Computed values

Sr4SbTe3 [Pm-3m, cubic], neutral vacancy on the Sr sublattice (V_Sr) (next to 6 Te), 32-atom host supercell / r2SCAN+SOC / density of states within about 0.4 eV of the Fermi energy: 0.824 states/eV per atom
(001)-oriented Rh2B surface [Pnnm, orthorhombic], 6.3-Å-thick slab / rev-vdW-DF2 / density of states within about 0.2 eV of the Fermi energy: 1.048 states/eV per atom